DFT results

Crystal  Case  Method  Remark  Quadrupole coupling C_Q of ¹⁷O [MHz]  Field-gradient asymmetry η
InGaZnO₄ in a low-density amorphous state at 4.75 g/cm³  O atom (bonded to 1 In and 2 Ga; 3.45 Å from the defect) at interstitial H (charge -1; as H on metal; nearest metals Ga at 1.7 Å, Zn at 1.8 Å, Ga at 3.1 Å, In at 3.4 Å and In at 3.5 Å)  r²SCAN  such values missed their lab check; a learned potential made the glass; usually not the lowest form at this charge  4.75  0.23